{"formula": "rock-salt TiN", "sg": "Fm-3m", "case": "(100) facet", "xc": "r2SCAN+rVV10", "work function φ [eV]": 2.8, "measured": "TiN (Fm-3m): work function = 3.74 eV (approximate value)"}
{"formula": "Be1 Ga1 Mg1", "sg": "Pnma", "case": "(210) facet", "xc": "DFT-r2SCAN", "work function φ [eV]": 4.1}
{"formula": "C1 Hf2 Os1", "sg": "R-3m", "case": "(10-17) facet", "xc": "DFT-r2SCAN", "work function φ [eV]": 3.7}
{"formula": "Ca1 Hf2 N4 Zr1", "sg": "P2/m", "case": "(111) facet", "xc": "DFT-r2SCAN", "work function φ [eV]": 1.8}
{"formula": "Cu1 Mg2 Zn3", "sg": "P6_3/mmc", "case": "(10-10) facet", "xc": "DFT-r2SCAN", "work function φ [eV]": 4.1}
{"formula": "B1 N1 Zr2", "sg": "R-3m", "case": "(01-18) facet", "xc": "DFT-r2SCAN", "work function φ [eV]": 3.7}
{"formula": "TaNi5Be2", "sg": "P4/mmm", "case": "(112) surface, no spin", "xc": "DFT-r2SCAN", "work function φ [eV]": 5.0}
{"formula": "MnFeCo", "sg": "P21/m", "case": "(010) surface", "xc": "DFT-r2SCAN", "work function φ [eV]": 4.5}
{"formula": "La2Ni2Se", "sg": "R-3m", "case": "(01-18) surface", "xc": "DFT-r2SCAN", "work function φ [eV]": 3.2}
{"formula": "corundum-type V2O3", "sg": "R-3c", "case": "(01-12) surface", "xc": "r2SCAN+rVV10", "work function φ [eV]": 3.9, "measured": "V2O3 (R-3c): work function = 4.9 eV (photoemission spectroscopy)"}
{"formula": "Al2 Ti1 W1", "sg": "I4/mmm", "case": "(111) facet", "xc": "DFT-r2SCAN", "work function φ [eV]": 4.2}
{"formula": "As1 Dy5 S5", "sg": "C2/m", "case": "(101) facet", "xc": "DFT-r2SCAN", "work function φ [eV]": 3.0}